First-principles data

When Si on Hf's site near the interface of amorphous HfO2 on amorphous SiO2 (0.3 Å into the amorphous HfO2 from interface 2, at a site bonded to 7 O) is calculated with TASK (remark: one site in one model; the glass itself may hold the carrier; not converged with the cell's size; the same calculation in HSE06 missed its lab check), the trap energy ET − EV for the 0/-2 transition, with respect to the a-HfO2 valence band is 4.86 eV.
When oxygen-vacancy–hydrogen complex near the interface of an amorphous HfO2 film on amorphous Al2O3 (z = 0.1 Å into amorphous Al2O3, with z = 0 at interface 1) is calculated with TASK (remark: one site in one model; a metastable level in HSE06; the passivant doesn't stay bonded at the defect; the same calculation in HSE06 missed its lab check), the trap energy ET − EV for the +2/+1 transition, with respect to the a-HfO2 valence band is 1.34 eV.